Compound & Symmetry & System & Theory & Result \\
\hline
Rh$_5$AgIn$_4$ & P4/mmm, #123 & - & PBEsol & lowest ω$_{opt}$(Γ) (< 0 if imaginary) 57.77 cm⁻¹ \\
NiAs-type magnesium telluride & P6$_3$/mmc, #194 & Re incorporated on the Mg sublattice, 1 in every 18 substituted & HSE06+SOC & computed gap between the highest occupied and lowest unoccupied levels 1.178 eV; net spin magnetization integrated over the cell 0.912 μB; maximum local spin moment 0.870 μB; maximum magnitude of the site-projected orbital moment 0.679 μB \\
Sc3CuZn3Si2 & P-62m & - & PBEsol & bulk modulus B 110 GPa \\
Cu$_2$Ag$_2$TiTe$_4$ & C2, #5 & - & HSE06 & density ρ 6.212 g/cm^3; mean distance to the closest neighbouring atom 2.620 Å; a-axis length 8.662 Å; lattice parameter b 12.37 Å; cell length c 6.105 Å; ∠(a, c) of the conventional cell 132.6 deg \\
MgZn$_2$SSe$_2$ & I$\bar{4}$m2, #119 & Sb incorporated on the Se sublattice, 1 in every 10 substituted & r2SCAN & computed gap between the highest occupied and lowest unoccupied levels 0.827 eV \\
Fe$_2$AgAl$_3$ & P4/mmm, #123 & (101) surface plane, slab thickness = 10.9 Å & PBEsol & E$_{surf}$ 2.0 J/m2 \\
Rh$_4$Co & C2/m, #12 & (001) surface plane, slab thickness = 16.8 Å & PBEsol+DMFT & computed E$_{gap}$ 0.0 eV \\
Pd2AuSn4 & R-3m & - & PET-OMAD-S (machine-learned potential) & cell volume per atom 21 Å³ per atom \\